HSE06 on r2SCAN+rVV10 geometries predicts that rutile TiO2 with 1 Ti replaced by Al and 1 O by F in a supercell of 8 formula units (most stable configuration found, (001)-oriented film, +2% in-plane biaxial strain, Cm symmetry) (remark: not checked against measurements) has a calculated bandgap of 3.69 eV.
DFT (r2SCAN) predicts that Y:Hf0.5Zr0.5O2 in the antipolar Pbca phase, 6.25 cation% Y, with compensating V_O on 1.56% of O sites (in-plane cell vectors of the polar phase's (111) plane scaled by -1% biaxial strain, own orientation of lowest energy, one special quasi-random Hf15Zr15Y2O63 cell) (remark: not checked against measurements) has a calculated bandgap (counting any defect levels) of 3.98 eV.
DFT (PBEsol) gives antipolar orthorhombic (Pbca) Hf0.5Zr0.5O2 with Ca on 3.12% of the cation sites and compensating vacancies on 1.56% of the O sites (clamped to the polar phase's (111) plane at +3% biaxial strain, in its own lowest orientation, one quasi-random Zr16Hf15CaO63 cell) (remark: not checked against measurements) a calculated bandgap (counting any defect levels) of 3.73 eV.
DFT-LDA gives germanium-doped tetragonal ZrO2 (P42/nmc) with 3.12% of cation sites taken by Ge and 1.56% of O sites empty without charge compensation (σ = 0, single SQS configuration, Zr31GeO63) (remark: not checked against measurements) a calculated bandgap (counting any defect levels) of 2.64 eV.